Computed values

r2SCAN gives NaHfO(AsO4) in #15 a rigidity modulus of 44 GPa and an E of 111 GPa. HSE06 gives Tl2Ge2O7 in #12 a calculated direct band gap of 2.30 eV.